Computed values

[r2SCAN] Rb₃BiO₃ (space group #198): bulk over shear modulus = 2.23, longitudinal sound speed = 2.48 km/s, transverse sound speed = 1.32 km/s, mean sound speed = 1.47 km/s, Debye temperature = 151 K, minimum lattice thermal conductivity = 0.34 W/(m K)
[r2SCAN] Y₃Rh₉Sn₃Ge₂ (space group #189): bulk modulus = 163 GPa
[r2SCAN] Hf3Ir2PdAl3 (space group P-62m): electrons per atom (filled shells, Hf 5d) = 3.0, band centre from the Fermi level (filled shells, Hf 5d) = -2.92 eV, electrons per atom (filled shells, Ir 5d) = 8.0, band centre from the Fermi level (filled shells, Ir 5d) = -3.36 eV, electrons per atom (filled shells, Pd 4d) = 9.3, band centre from the Fermi level (filled shells, Pd 4d) = -4.30 eV
[r2SCAN] ordered Mg₀.₇₅Zn₀.₂₅In₃ (space group #123): states at the Fermi level per eV per atom of its element (Zn 3d) = 0.006, states at the Fermi level per eV per atom of its element (In 5s) = 0.11, states at the Fermi level per eV per atom of its element (In 5p) = 0.29
[r²SCAN+U+rVV10] NH₄VO(PO₄)·H₂O (space group #4): electrons per atom (filled shells, P 3p) = 1.1, band centre from the valence band top (filled shells, P 3p) = -6.00 eV, electrons per atom (filled shells, O 2p) = 5.0, band centre from the valence band top (filled shells, O 2p) = -4.07 eV
[r²SCAN+rVV10] ZnInGaSe4 (space group I-4): electron effective mass = 0.16 m_e
[r2SCAN] Pb₂ScPaO₆ (space group #12): electron density of states mass = 0.41 m_e, effective density of conduction states at 300 K = 6.5e+18 per cm³, distance to the next conduction band = 0.66 eV, hole mass = 0.82 m_e, hole density of states mass = 1.5 m_e, effective density of valence states at 300 K = 4.7e+19 per cm³
[r2SCAN] ScMn3B2 (space group P6/mmm): site moments (Sc) = -0.28 μB, site moments (Mn) = 2.16 μB, site moments (B) = -0.20 μB